[Boltzmann equation in r²SCAN] Al2PON3 (space group P2_1/m), temperature: 300, grain: 20: directionally averaged lattice thermal conductivity κL at 300 K from the r2SCAN phonon BTE = 80.39 W m-1 K-1, 300 K lattice thermal conductivity (LTC) in the lowest-κ direction from r2SCAN Boltzmann transport calculations = 47.69 W m-1 K-1, lattice thermal conductivity anisotropy ratio κ_max/κ_min at 300 K (BTE, r2SCAN) = 2.79, average relative linewidth ⟨Γ/ω⟩ at 300 K from the r2SCAN phonon Boltzmann equation = 0.39 %, relative coherence contribution to the lattice thermal conductivity at 300 K (BTE, r2SCAN) = 0.33 %, direction-averaged κL (r2SCAN, 300 K, 20 nm grains) = 16.8 W m-1 K-1
[r²SCAN] Li2CuNi7TiO11 (space group P1): bulk modulus K = 180 GPa
[r²SCAN] Ca2MgHgS4 (space group P-3m1): magnetic moment = 0.00 μB per atom
[r²SCAN+rVV10] NaCa2Y2AsS4(201) surface (space group C2/m): surface energy σ = 0.79 J m-2
[r²SCAN] MgTiWO6 (space group R3): atomic volume = 11.5 Å3/atom
[r²SCANh] AlRe3O12 (space group R3c): theoretical smallest valence-to-conduction band separation at the same k-point = 5.48 eV, D_calc = 4.76 g/cc, energy relative to competing phases = -50 meV per atom
[an optimally tuned hybrid (PBE-based)] PtGeIrAsS2 (space group Pca2_1): short-range HFX fraction αSR (tuned) = 19.1 %, position variance ⟨r²⟩ − ⟨r⟩² of the tuning Wannier function = 4.58 Å²
[rev-vdW-DF2] Y3C12P2 (space group P-3m1): D_calc = 3.67 g/cc, energy relative to competing phases = 25 meV per atom, electronic density of states at the Fermi level N(EF) = 0.18 per eV per atom
[r²SCAN] Na2SnS3 (space group C2/m): atomic volume = 21.2 Å3/atom
[r²SCAN with independent particles and HSE06's gap, at 589 nm] In5Ta5O4(CN2)F20 (space group P4/nmm), gap: HSE06, wavelength: 589, thickness: 500: index of refraction at λ = 589 nm (if hν is below the direct bandgap) = 1.77, birefringence Δn at 589 nm for a photon energy below the direct gap = 0.370
[r²SCAN] BeSi3H6 (space group P-1): E_f = 0.01 eV per atom
[r²SCAN] Si16BC14N(104) surface (space group P-42m) (remark: may be polar): surface energy σ = 3.09 J m-2
[r²SCAN+U] Cs6MnHfO6 (space group P21): modulus of rigidity (G) = 10 GPa, modulus of elasticity = 26 GPa
[r²SCAN+rVV10] Al5Nb3O12 (space group Cmcm): E_f = -2.99 eV per atom
[r²SCAN] YGaAlN3 (space group Cc): ion-clamped dielectric constant = 5.38, lowest Γ-point optical vibrational wavenumber = 137 cm-1, highest zone-centre vibrational frequency including the LO shift = 794 cm-1, mean infrared-active phonon frequency = 287 cm-1
[r²SCAN] CsPaO3 (space group Pm-3m): modulus of rigidity (G) = 73.2 GPa, modulus of elasticity = 187 GPa